Simulation summary

DFT-PBEsol gives Ti3Ag5 (Amm2) an alloy formation energy referenced to the P63/mmc phases of titanium and silver of 74.00 meV per atom, a Poisson's ratio (Voigt–Reuss–Hill average) of 0.364, a longitudinal wave velocity of the polycrystalline aggregate of 4.491 km s⁻¹, a speed of sound (shear waves, polycrystal) of 2.077 km s⁻¹ and a Debye temperature from elastic constants of 273.4 K.